Simulation summary

RbSr2AsI2 (P-6m2) by GGA-PBEsol -> lattice constant a 4.519 Å, c-axis lattice parameter 12.95 Å, mass density 4.274 g/cm³, mean nearest-neighbour distance 3.319 Å
ScGaN2 (R3m), on the lattice of InGaN2 by GGA-PBE -> lowest ω_opt(Γ) (< 0 if imaginary) 129.7 cm-1